Calculated properties

* Tm3AuN in Pm-3m, no. 221: r²SCAN mass per unit volume 11.95 g/cm3, energy relative to competing phases 107 meV per atom, total DOS at the Fermi energy 0.85 per eV per atom
* Li5Cu2C12 in P-3m1, no. 164: GGA-PBE mass per unit volume 2.49 g/cm3, energy relative to competing phases 43 meV per atom, atomisation energy per atom 5.73 eV atom⁻¹, total DOS at the Fermi energy 0.22 per eV per atom
* LiDyS2 in R-3m, no. 166: r2SCAN+rVV10 mass per unit volume 4.79 g/cm3
* LuMoB4 in Cmmm, no. 65: r²SCAN mass per unit volume 8.49 g/cm3, energy relative to competing phases 9 meV per atom, atomisation energy per atom 6.46 eV atom⁻¹, total DOS at the Fermi energy 0.05 per eV per atom
* LaH2S2I in P21/m, no. 11: r²SCAN mass per unit volume 4.17 g/cm3, energy relative to competing phases -17 meV per atom, atomisation energy per atom 3.85 eV atom⁻¹
* BiMnO(AsO4) in P-1, no. 2: r2SCAN+U mass per unit volume 6.25 g/cm3, energy relative to competing phases -29 meV per atom
* Fe3AlO6 in Pna21, no. 33: r²SCAN mass per unit volume 4.77 g/cm3, energy relative to competing phases 37 meV per atom, atomisation energy per atom 5.52 eV atom⁻¹
* KNaTiO3 in C2/c, no. 15: r²SCAN mass per unit volume 3.07 g/cm3, energy relative to competing phases -21 meV per atom, atomisation energy per atom 5.20 eV atom⁻¹
* Eu3SnO in Pm-3m: r²SCAN mass per unit volume 7.82 g/cm3, energy relative to competing phases -83 meV per atom, atomisation energy per atom 4.27 eV atom⁻¹, total DOS at the Fermi energy 0.46 per eV per atom
* Lu5CuPb3 in P63/mcm, no. 193: r²SCAN mass per unit volume 11.50 g/cm3, energy relative to competing phases 12 meV per atom, atomisation energy per atom 4.30 eV atom⁻¹, total DOS at the Fermi energy 0.61 per eV per atom
* MgCuGe in P4/nmm, no. 129: GGA-PBE mass per unit volume 5.27 g/cm3, energy relative to competing phases 1 meV per atom, atomisation energy per atom 3.10 eV atom⁻¹, total DOS at the Fermi energy 0.30 per eV per atom
* KI in P63/mmc, no. 194: r²SCAN mass per unit volume 2.48 g/cm3, energy relative to competing phases 67 meV per atom, atomisation energy per atom 2.70 eV atom⁻¹; vs experiment: KI (Fm-3m): density = 3.12 g/cm³ (293 to 298 K), cohesive energy = 125.1 kcal/mol
* ThMnC2 in Amm2: r²SCAN mass per unit volume 9.22 g/cm3, energy relative to competing phases 18 meV per atom, atomisation energy per atom 6.40 eV atom⁻¹, total DOS at the Fermi energy 0.12 per eV per atom
* Nd3Ru4Os2P6 in I4/mmm, no. 139: r²SCAN mass per unit volume 9.37 g/cm3, energy relative to competing phases 57 meV per atom, total DOS at the Fermi energy 0.47 per eV per atom
* NbPtIn in P-62m: r²SCAN mass per unit volume 12.50 g/cm3, energy relative to competing phases 203 meV per atom, atomisation energy per atom 5.19 eV atom⁻¹, total DOS at the Fermi energy 0.77 per eV per atom
* Ta4Cu3Al3Si2 in Pm: GGA-PBE mass per unit volume 10.15 g/cm3, atomisation energy per atom 5.58 eV atom⁻¹, total DOS at the Fermi energy 0.18 per eV per atom
* EuMg in Pm-3m, no. 221: GGA-PBE mass per unit volume 4.55 g/cm3, energy relative to competing phases -16 meV per atom, atomisation energy per atom 1.83 eV atom⁻¹, total DOS at the Fermi energy 0.91 per eV per atom
* CsRbAgF6 in I-4m2, no. 119: r²SCAN mass per unit volume 4.21 g/cm3, energy relative to competing phases 9 meV per atom, atomisation energy per atom 3.08 eV atom⁻¹
* MgMoTeO6 in P21212, no. 18: GGA-PBE mass per unit volume 4.44 g/cm3, energy relative to competing phases 15 meV per atom, atomisation energy per atom 5.08 eV atom⁻¹
* Ba5Mn3O12 in R-3m: r2SCAN+U mass per unit volume 5.63 g/cm3
* LuRhIn5 in P4/mmm, no. 123: r²SCAN mass per unit volume 9.05 g/cm3, energy relative to competing phases -16 meV per atom, atomisation energy per atom 3.58 eV atom⁻¹, total DOS at the Fermi energy 0.31 per eV per atom
* Te6BrCl2 in Cm: r2SCAN+rVV10 mass per unit volume 5.22 g/cm3, energy relative to competing phases 18 meV per atom, atomisation energy per atom 2.40 eV atom⁻¹
* Li4CoFe3O8 in R-3m, no. 166: r2SCAN+U mass per unit volume 4.49 g/cm3, energy relative to competing phases 37 meV per atom
* ThFe2Zn2 in I4/mmm, no. 139: r²SCAN mass per unit volume 9.02 g/cm3, atomisation energy per atom 3.62 eV atom⁻¹, total DOS at the Fermi energy 0.588 per eV per atom